First-principles data

Calculations on YZrSi$_2$ (Pmc2$_1$, no. 26) with r²SCAN yield a plasma frequency ω$_p$ of 3.06 eV, a v$_F$,rms of 4.20 ×10⁵ m/s, a product of resistivity and mean free path of 23.0 ×10⁻¹⁶ Ω m², a minimum plasma energy ħω_p of 2.27 eV, a maximum plasma frequency of 4.18 eV and a best-axis ρλ of 12.2 ×10⁻¹⁶ Ω m².